Q: What does r2SCAN+SOC give for the (11-20) facet of ordered W0.75Mo0.25C in P-6m2 (5.8 Å thick film)?
A: The work function Φ is 4.60 eV.

Task: estimate the HISS result for the (11-20) facet of AlTi4GeN2 in P-6m2 (4.5 Å thick film).
Answer: work function Φ 3.49 eV

Q: What does r2SCAN give for Si on the As site (SiAs) (site 4 of 4) in ordered AlP0.5As0.5 in P1 (on 1 of 8 sublattice sites) (remark: doubtful: the moment doesn't fit the electron count, so bands are partly filled on this k-mesh)?
A: The net spin magnetisation per cell is 0.557 μB and the largest local magnetic moment (spin contribution) is 0.095 μB.

Task: estimate the PBEsol+D3(BJ) result for the (010) facet of TlCs2Sb in Imm2 (9.4 Å thick film) (remark: doubtful: it includes the strain energy of another functional's geometry).
Answer: surface energy per unit area 0.38 J/m²

Task: estimate the HSE06 result for the (100) surface of IrGe in Pnma (11.1 Å film) (remark: doubtful: it includes the strain energy of another functional's geometry).
Answer: surface energy per unit area 2.32 J/m²

Task: estimate the HSE12 result for Nb on the Ti site (Nb_Ti) in FeV3Ti2 in R-3m (doped with 12.5% niobium).
Answer: DOS near EF (about ±0.4 eV) 0.426 states/eV per atom

Task: estimate the HSE06 result for Al on the Ni site (AlNi) in NiHfP in P-6m2 (on 1 of 12 sublattice sites).
Answer: substitution energy E_sub 2.09 eV

Q: What does HSE06 give for PdPt2Ge in C2/m?
A: The DOS near EF (about ±0.4 eV) is 0.193 states/eV per atom.

Q: What does LDA give for a neutral missing Zn atom (VZn) (site 3 of 8) in ordered ZnSe0.125Te0.875 in P3m1 (48-site supercell) (remark: doubtful)?
A: The net spin magnetisation per cell is 0.276 μB and the largest local magnetic moment (spin contribution) is 0.073 μB.

Task: estimate the HSE06 result for a neutral missing N atom (VN) in Al4NP2As in Pmm2 (32-site supercell) (remark: doubtful: the moment doesn't fit the electron count, so bands are partly filled on this k-mesh).
Answer: calculated largest energy gap near the Fermi level 1.049 eV, calculated HOMO-LUMO energy gap ΔEHL 0.000 eV, net spin magnetisation per cell 0.500 μB and largest local magnetic moment (spin contribution) 0.058 μB

Task: estimate the r2SCAN+SOC result for the (110) surface of HfRuSb in F-43m (8.8 Å film).
Answer: DOS near EF (about ±0.2 eV) 0.949 states/eV per atom

Q: What does PBEsol+DMFT give for the (11-20) facet of PdIr2Fe in R3m (6.7 Å thick film)?
A: The max. long-lived d moment (PM state) is 2.616 μB and the maximum instantaneous local moment of a d shell is 2.834 μB.

Q: What does r2SCAN+SOC give for Hf substituting for La in La4AgGa in P4/mcc (1 in 16)?
A: The DOS near EF (about ±0.4 eV) is 1.179 states/eV per atom.

Q: What does HSE06 give for Au3Ag5 in I-4m2?
A: The calculated band-gap energy is 0.00 eV.

Task: estimate the r2SCAN result for Bi substituting for Si in Ir3Si in I4/mcm (25% Bi) (remark: doubtful: the average over energy may be far from the value at the Fermi level itself, and can even change the other way).
Answer: DOS near EF (about ±0.4 eV) 0.534 states/eV per atom

Task: estimate the PBEsol result for a neutral missing Cr atom (VCr) in CrBa3O5 in I4/mcm (36-site supercell).
Answer: net spin magnetisation per cell 2 μB and largest local magnetic moment (spin contribution) 0.752 μB

Task: estimate the HSE06 result for chalcopyrite Ga0.5Al0.5As in I-42d.
Answer: calculated band-gap energy 2.08 eV

Q: What does PBEsol+D3(BJ) give for CuAgBaAs2 in P4/nmm?
A: The DOS near EF (about ±0.4 eV) is 0.394 states/eV per atom.

Q: What does HSEsol give for a (110) film of Cs2NaScH6 (about 9 Å thick, with Br for the outermost H)?
A: The calculated band-gap energy is 2.24 eV.

Q: What does r2SCAN+rVV10 give for Si8C7Ge in F-43m?
A: The calculated HOMO-LUMO energy gap ΔEHL is 0.000 eV.

Task: estimate the rVV10 result for ordered HfTe0.5Se2.5 in Pm.
Answer: average distance between Te and its 4 nearest neighbours 2.920 Å and average distance between Se and its 4 nearest neighbours 2.789 Å

Task: estimate the r2SCAN+rVV10 result for the (010) facet of GaNi4Ta in C2/m (15.5 Å thick film).
Answer: work function Φ 4.74 eV

Q: What does r2SCAN give for the (11-20) surface of Y2AuCuSi2 in P-6m2 (6.3 Å film)?
A: The work function Φ is 4.25 eV.

Task: estimate the PBEsol result for ZnCuLa2Si2 in P-6m2.
Answer: V/N 21.3 Å^3/atom